compound & symmetry & method & maximum spin moment within an atomic sphere [Bohr magnetons] \\
\hline
Y10CoZn3 & P63/mmc & DFT-r2SCAN & 0.32 \\
Hf₄CoGa & P4/mcc & DFT-r2SCAN & 0.16 \\